DFT results

Task: estimate the HSE06 hybrid DFT result for H interstitial near the Si(111) interface with SiO₂ (0.8 Å into the Si from interface 1, bonded to 2 Si at charge +1, bonded to 1 Si at charge -1) (remark: one site in one model).
Answer: total spin magnetisation in charge state 0 1 μ_B, nearest-neighbour distance of the H atom (H–Si), q = 0 1.535 angstrom, IAO charge of the H atom, charge state 0 -0.13 e and peak single-atom spin from Hirshfeld population analysis, on Si, in the 0 charge state 0.33 μ_B